Calculated properties

ordered Ba<sub>0.5</sub>Ca<sub>0.5</sub>Te<sub>2</sub> (space group P4/nbm), point defect As<sub>Te</sub>, in the growth limit that most favours this defect by r2SCAN+rVV10 with HSE06 band edges -> ΔE<sub>f</sub>(q = 0) with the Fermi energy at the VBM 1.19 eV, ΔE<sub>f</sub>(q = -1) with the Fermi energy at the VBM 1.22 eV
Mn<sub>7</sub>ZnN<sub>2</sub> (101) surface (space group P4/mmm), top layer a half-occupied layer of MnZn, then Mn<sub>2</sub>N by DFT-r2SCAN -> change in distance of the outermost Mn atoms from the slab midplane on relaxation 0.03 Å, change in distance of the outermost Zn atoms from the slab midplane on relaxation -0.30 Å
Ag<sub>2</sub>Ga<sub>2</sub>TeS<sub>3</sub> (space group C2), point defect Ga<sub>Ag</sub> by r2SCAN with HSE06 band edges (remark: further charges may be stable) -> 0–0 transition energy for hole capture starting from charge state 0 0.97 eV, reorganization energy for hole capture by the q = 0 defect 0.47 eV, ⟨ħω⟩ (h⁺ capture, initial q = 0) 18 meV, HR factor S, lower limit (h⁺ capture, charge state 0) 25.5, classical hole capture barrier (q = 0) 0.14 eV, peak photon energy emitted if hole capture by the 0 charge state is radiative 0.51 eV
wurtzite ZnTe (space group P63mc), Sb on Te's site, in the growth that favours it most by r2SCAN+rVV10 with HSE06 band edges -> ΔE<sub>f</sub>(q = 0) with the Fermi energy at the VBM 1.08 eV, ΔE<sub>f</sub>(q = -1) with the Fermi energy at the VBM 1.23 eV
SbAsSe<sub>3</sub> (space group Pnma), point defect As<sub>Sb</sub>, in the growth limit that most favours this defect by r2SCAN+rVV10 with HSE06 band edges -> midgap formation energy 0.06 eV
Y<sub>1.25</sub>Sc<sub>3.75</sub>Ge<sub>3</sub> (space group P6<sub>3</sub>/mcm), randomly mixed alloy by DFT-r2SCAN -> volume 21.4 Å^3/atom
Fe<sub>2</sub>AlB<sub>2</sub> MAB phase (001) surface, top layer 2 Fe, then AlB<sub>2</sub> by DFT-r2SCAN -> work function 4.14 eV
alpha-SnO (space group P4/nmm), (F<sub>O</sub> + In<sub>Sn</sub>) complex by DFT-HSE06 -> pair binding energy for p-type limit, E<sub>F</sub> = E<sub>v</sub> (positive = bound) 0.37 eV, pair binding energy for E<sub>F</sub> = E<sub>v</sub> + E<sub>g</sub>/2 (positive = bound) 0.37 eV, pair binding energy for n-type limit, E<sub>F</sub> = E<sub>c</sub> (positive = bound) 0.37 eV, pair binding energy for neutral pair from neutral constituents (positive = bound) 0.99 eV
Ti2V2O7 (space group C2/m) by r2SCAN+U -> distance to the convex hull 89 meV per atom, crystal density 3.86 g/cm3
Mg2SiO4 (space group Cmc21), interstitial Si by r2SCAN with HSE06 band edges (remark: further charges may be stable) -> E<sub>ZPL</sub> (electron capture, initial charge +4) 3.57 eV, Franck–Condon relaxation energy on electron trapping by the +4 charge state 3.29 eV
Ba<sub>2</sub>TiS<sub>4</sub> (space group Pnma), point defect P<sub>S</sub>, 4c site at fractional coordinates (0.19, 0.25, 0.4), growth optimized for forming this defect by r2SCAN+rVV10 with HSE06 band edges -> midgap formation energy 1.78 eV
C5H4N2O5Pb (space group P21/c), (001) surface, ending in H (out of CHON) over CON (out of CHON), C3O, CO2N, H, PbH2O, PbH2O, H, CO2N, C3O, CHON, CHON and C3O by r2SCAN+rVV10 -> energy of occupied surface states above the valence band maximum 0.13 eV, isotropic surface stress f (tensile positive) 0.4 N/m
Bi<sub>3</sub>SbTe<sub>6</sub> (space group P2<sub>1</sub>/m), point defect V<sub>Te</sub>, Wyckoff 2e, x = 0.75, y = 0.25, z = 0.22 by r2SCAN+rVV10 with HSE06 band edges (remark: further charges may be stable) -> transition level (+2/0) above E<sub>v</sub> 0.64 eV, transition level (+2/0) below E<sub>c</sub> 0.30 eV
ZnSe, (Cl<sub>Se</sub> + V<sub>Zn</sub>) complex by DFT-HSE06 (remark: the host may rearrange around Cl_Se–v_Zn(+1)) -> net spin moment at charge +1 0 μ_B
Janus SnSeS, hole trapped by its own lattice distortion by r2SCAN+rVV10 -> trapping energy E<sub>trap</sub> 0.06 eV, level position above the VBM 0.50 eV, lattice distortion energy 0.44 eV
Ag<sub>4</sub>P<sub>2</sub>S<sub>7</sub> (space group C2/c) by DFT-r2SCAN -> calculated bandgap 2.19 eV
Ba<sub>2</sub>AgSb (space group Fm-3m), point defect N<sub>Sb</sub>, in the growth limit that most favours this defect by r2SCAN+rVV10 with HSE06 band edges -> ΔE<sub>f</sub>(q = 0) with the Fermi energy at the VBM 2.18 eV
RbZn<sub>4</sub>(BO<sub>3</sub>)<sub>3</sub> (space group P2/c), point defect Ba<sub>Rb</sub> by r2SCAN with HSE06 band edges -> transition level (+1/-1) above E<sub>v</sub> 4.27 eV, transition level (+1/-1) below E<sub>c</sub> 0.50 eV
cubic Pb<sub>2</sub>MgWO<sub>6</sub> (210) surface, top layer a half-occupied layer of Pb<sub>2</sub>O<sub>2</sub>, then MgWO<sub>4</sub> by DFT-r2SCAN -> energy of occupied surface states above the valence band maximum 0.11 eV, isotropic surface stress f (tensile positive) 0.2 N/m
YPt<sub>2</sub>In (10-10) surface (space group P6<sub>3</sub>/mmc), top layer YPt<sub>2</sub>, then YPt<sub>2</sub> by DFT-r2SCAN -> work function 3.73 eV
BaZnO<sub>2</sub> (010) surface (space group Cmcm), top layer O, then Ba, from the bulk band edges by DFT-r2SCAN -> valence band maximum below the vacuum level 4.92 eV
Ca<sub>3</sub>As<sub>2</sub> (0001) surface (space group P-3m1), top layer Ca, then As, from the bulk band edges by r2SCAN+rVV10 -> EA 1.49 eV
AgCuIn<sub>2</sub>S<sub>4</sub> (space group I-42m), point defect Cu<sub>In</sub> by DFT-HSE06 -> double acceptor level (-1/-2) above E<sub>v</sub> 0.99 eV, double acceptor level (-1/-2) below E<sub>c</sub> 0.10 eV
Mo3Te4 (space group R-3), (11-20) surface, ending in Te over Te by DFT-r2SCAN -> work function 5.19 eV